Simulation summary

cubic HfPdSn (110)/tetragonal FeGa3 (101) / r2SCAN+rVV10 / interfacial dipole energy: 0.17 eV
I4/mmm Bi2O2Te(101) on R-3m RbHoS2(11-20) / r2SCAN+rVV10 / interfacial dipole energy: -0.35 eV
BiTeBr on In2Se3-tet / r2SCAN+rVV10 (remark: unreliable, as it has next to no gap) / interface dipole potential step: 0.009 eV
tetragonal BaTiO3 (100)/hexagonal WSe2 (0001) / r2SCAN+rVV10 / interfacial dipole energy: 0.37 eV